Calculated properties

Task: estimate the DFT-r2SCAN result for Sn3Si2C4Ge (space group P1) (remark: doubtful: it includes the strain energy of another functional's geometry).
Answer: ΔE_mix vs. I-4 Si5C4Ge and I-4 Sn5C4Ge 35.66 meV/atom